First-principles data

[r²SCAN+rVV10 with HSE06 band edges] Al(111) [Fm-3m]/Sr4As2O(101) [I4/mmm] contact (remark: this method failed a lab check: a barrier's change between two metals on one substrate): electron barrier = 0.877 eV, hole barrier = 0.871 eV
[r²SCAN with HSE06 band edges] Zn on InAlAs2(110) (remark: this method failed a lab check: a barrier's change between two contacts on one III–V crystal; this method failed a lab check: a barrier's change between two nitrides or other such compounds on Si or Ge): electron barrier = 0.639 eV, hole barrier = 0.721 eV
[r²SCAN+rVV10 with HSE06 band edges] Im-3m Na(110) on Fd-3m MgAl2O4(110) (remark: this method failed a lab check: a barrier's change between two metals on one substrate): electron barrier = 2.37 eV, hole barrier = 4.90 eV
[r²SCAN+rVV10 with HSE06 band edges] Au(111) on HfSiO4(101) (zircon structure): electron barrier = 4.47 eV